Computed values

PET-MAD-S 1.6 (machine-learned potential) predicts that ZrSr2CN4 (#12) has a ΔE_f of 0.15 eV per atom.